- amorphous InGaZnO4 of low density (5.53 g/cm³), O atom (neighbours Ga at 1.87 Å (which has 4 O), Ga at 2.04 Å (4 O), In at 2.16 Å (4 O); 1.81 Å from the defect) at an O vacancy (charge +2; the missing O was bonded to 3 In and 1 Ga; nearest metals Ga at 2.1 Å, In at 2.3 Å, In at 2.6 Å, In at 2.6 Å and Ga at 3.3 Å), 1 eV broadening, energy scale calibrated to ZnO's measured peak: LAK with a full core hole on r²SCAN geometries (remark: such values missed their lab check; a learned potential made the glass; includes a lasting rearrangement of the glass) O K-edge absorption onset at a cross section of 0.25 Mb 531.79 eV, centroid energy of the O K-edge absorption spectrum between 528 and 548 eV 538.20 eV, oxygen K-edge absorption peak energy (1st of 3 peaks) 532.9 eV, O K-edge absorption peak energy (2nd of 3 peaks) 537.4 eV, O K-edge XAS peak energy E_peak (3rd of 3) 543.1 eV
- hydroxylated wurtzite ZnO(0001), with 5.6 bridging OH per nm², surface Zn atom (bonded to 5 O; 1.1 Å below the surface's top heavy atom; one of 6 alike): r²SCAN ΔSCF on r²SCAN+rVV10 geometries (remark: the slab has an unscreened polarization field; its calibration, in a metal, may not carry over) zinc 2p3/2 ionisation energy referred to the vacuum level and calibrated against one measured line 1024.53 eV
- polar orthorhombic (Pca21) Hf0.5Zr0.5O2 with Y on 6.25% of the cation sites and compensating vacancies on 1.56% of the O sites, (111) film at -1% biaxial strain, one quasi-random Hf15Zr15Y2O63 cell: r²SCAN+rVV10 effective coordination number around Y 6.4, d_mean(Y), bond length 2.250 Å, effective coordination number around Hf 6.7, d_mean(Hf), bond length 2.125 Å, effective coordination number around Zr 6.6, d_mean(Zr), bond length 2.136 Å
- RuAl [Pm-3m], free-standing 1.05 nm thick (110) film, 5 atomic layers, with 7.9 Cl atoms/nm² adsorbed in an ordered layer on the top face: RPBE on rescaled r²SCAN geometries (remark: functionals differ widely on its moments) N(EF) per atom of the conductor 1.07 states/(eV atom)
- CHC adsorbed on Ni/Si-terminated NiSi(111), slab area 1.16 × 10⁻¹⁴ cm² per cell: rev-vdW-DF2 (remark: not checked against measurements; the surface itself rearranges) average formation energy per adsorbate at a coverage of 10.4 nm⁻², relative to gas-phase CH4 and H2 3.80 eV
- 3R-MoS2, Mg interstitial: r²SCAN+rVV10 with HSE06 band edges (remark: a lower state may be missing) (2+/+) thermodynamic transition level above the valence band edge 1.13 eV, (2+/+) thermodynamic transition level below the conduction band edge 0.30 eV
- amorphous Si4O5N2, one Xe atom, at one cell's lowest site, centred 3.17 Å from the nearest atom of the undisturbed glass, closest contact Xe to O 3.25 Å: r²SCAN+rVV10 (remark: not checked against measurements; a learned potential made the glass) incorporation energy E_inc (free-gas reference, negative means bound) -0.19 eV, zero-point energy correction to the solution energy 0.01 eV
- gaseous SiCl2(OiPr), name: dichloro(isopropoxo)silicon: ωB97M-V without VV10//ωB97X-D3(BJ) (remark: not checked against measurements) mean static electronic polarizability volume α′ 14.5 Å³